First-principles data

When trigonal Al3 In1 N2 P2 (11-20) (P3m1, trigonal) (5.3 Å film) is calculated with DFT-r2SCAN, the conduction band minimum below the vacuum level is 4.09 eV.

We ran SG4 on tetragonal S1 Se1 Te2 Zn4 (I-4, tetragonal) and found that its V/N is 24.1 Å3/atom.

We ran v2-sregTM on Rh substituting for Ir in Y2IrSi2 (C2/m) (1 in 6) and found that its D(E) averaged from about 0.4 eV below to about 0.4 eV above E<sub>F</sub> is 0.598 states/eV per atom.

When a neutral Ir vacancy (5-fold site) in NpIr2Si2 (Cmme) (30-atom cell) is calculated with DFT (LDA) (remark: not the ground state), the D(E) averaged from about 0.4 eV below to about 0.4 eV above E<sub>F</sub> is 1.735 states/eV per atom, the spin polarisation near the Fermi level is 69.95 %, the M<sub>tot</sub> per cell is 20.6 μ_B and the largest local magnetic moment (spin contribution) is 3.252 μ_B.

When a substitutional Rb impurity at the Sr site (Rb<sub>Sr</sub>) in orthorhombic strontium stannate (Imma, orthorhombic) (1 in 6) is calculated with SCAN (remark: doubtful: it includes the strain energy of another functional's geometry), the substitution energy E<sub>sub</sub> is 5.29 eV.

We ran DFT-PBEsol on a neutral P vacancy (site 1 of 2) in Ga3Al2P3Sb2 (Cm) (30-atom cell, from the pure elements) and found that its defect formation enthalpy ΔH<sub>f</sub> is 3.15 eV.

When tetragonal Mg1 Pt2 Ti2 (101) (P4/mbm, tetragonal) (9.6 Å film) is calculated with DFT-PBEsol (remark: doubtful: the cells may differ in a second way, such as a distortion that only some of them made, so their differences needn't come from the stated change), the D(E) averaged from about 0.2 eV below to about 0.2 eV above E<sub>F</sub> is 0.927 states/eV per atom.

We ran HISS on W substituting for Hf (8-fold site) in Hf5Ge3 (P63/mcm) (1 in 20) and found that its D(E) averaged from about 0.4 eV below to about 0.4 eV above E<sub>F</sub> is 0.369 states/eV per atom.

We ran DFT-r2SCAN on a substitutional Zn impurity at the Ag site (Zn<sub>Ag</sub>) in tetragonal Ag1 La5 (P4/mmm, tetragonal) (1 in 4) and found that its cell parameter a is 3.801 angstrom, its cell parameter along the c axis is 14.02 angstrom, its mean dopant–neighbour distance over the 8 closest atoms is 3.258 angstrom and its ΔV<sub>atom</sub>/V<sub>atom</sub> is 0.166 %.

When chalcopyrite cadmium silicon arsenide is calculated with DFT-r2SCAN, the cell parameter a is 5.922 angstrom and the cell parameter along the c axis is 10.92 angstrom. As measured, it has a = 5.884, c = 10.882 Å (chalcopyrite, 298 K).

When a neutral H interstitial in BaPd2Bi3 (R-3m) (24-atom cell) is calculated with DFT-r2SCAN, the greatest distance moved by any host atom is 0.173 angstrom.

We ran DFT-r2SCAN on monoclinic Ga2 Nb1 V2 (001) (C2/m, monoclinic) (9.7 Å film) and found that its net magnetic moment μ is 0.49 Bohr magnetons per atom.

We ran DFT-PBEsol on a neutral Mg-site vacancy (V<sub>Mg</sub>) (site 2 of 3) in orthorhombic Mg5 Y3 (Cmmm, orthorhombic) (32-atom cell) and found that its D(E) averaged from about 0.4 eV below to about 0.4 eV above E<sub>F</sub> is 0.900 states/eV per atom.

When neutral Ni on the Cu site (Ni<sub>Cu</sub>) in monoclinic Cu1 Ni1 Ru2 (P2/m, monoclinic) (32-atom cell) is calculated with DFT-PBEsol, the D(E) averaged from about 0.4 eV below to about 0.4 eV above E<sub>F</sub> is 1.279 states/eV per atom.

When a substitutional Sc impurity at the Yb site (Sc<sub>Yb</sub>) in C15 YbIr<sub>2</sub> (1 in 8) is calculated with MACE-MPA-0 (machine-learned potential), the substitution energy E<sub>sub</sub> is -0.30 eV.

We ran MGGAC on a freestanding sheet of monoclinic Mo2 S1 Se2 Te1 (Cm, monoclinic) (1 layer) (remark: doubtful) and found that its conduction band minimum below the vacuum level is 4.32 eV.

We ran r²SCAN+SOC on the (100) surface of beta-MoB (Cmcm) (6.3 Å film) and found that its calculated band gap is 0.00 eV. When bulk MoB (β, Cmcm) is measured, the band gap is 0 eV (metallic, no gap).

When a sheet of NiS2 (P21/c) (1 layer) is calculated with rVV10, the VBM depth below vacuum is 5.43 eV.

We ran DFT (LDA) on a substitutional Bi impurity at the Cd site (Bi<sub>Cd</sub>) in wurtz-stannite Ag<sub>2</sub>CdGeS<sub>4</sub> (1 in 4) and found that its calculated width of the largest electronic gap close to E<sub>F</sub> is 0.726 eV and its calculated gap between the highest occupied and lowest unoccupied levels is 0.000 eV. When undoped Ag2CdGeS4 (orthorhombic, Pna2_1, Pna21) is measured, the band gap is 2.32 eV.

When neutral Sn on the Se site (Sn<sub>Se</sub>) (8-fold site) in a sheet of S4 Se2 Sn1 W2 (27-atom cell) is calculated with PBE0@PBE (remark: doubtful), the VBM depth below vacuum is 5.78 eV.

We ran DFT-r2SCAN on the (11-20) surface of Ta2RuNiSi2 (R3m) (8.1 Å film) and found that its conduction band minimum below the vacuum level is 4.34 eV.

When a substitutional Sb impurity at the Bi site (Sb<sub>Bi</sub>) in cubic Ba1 Bi4 In1 (F-43m, cubic) (25% Sb) is calculated with WC (remark: doubtful: the cells may differ in a second way, such as a distortion that only some of them made, so their differences needn't come from the stated change), the reflectance (589 nm) is 65.69 %, the refractive index at a wavelength of 589 nm is 2.411, the imaginary refractive index (589 nm) is 4.059, the refractive index at a wavelength of 193 nm is 0.588 and the imaginary refractive index (193 nm) is 1.836.

When alpha-tellurium dioxide (101) (P4<sub>1</sub>2<sub>1</sub>2, tetragonal) (4.1 Å film) is calculated with SevenNet-l3i5 (machine-learned potential), the γ<sub>surf</sub> is 0.21 J/m2.

When Ti6SnSb2 (P-62m) is calculated with PET-OMAD-S (machine-learned potential), the V/N is 18.4 Å3/atom.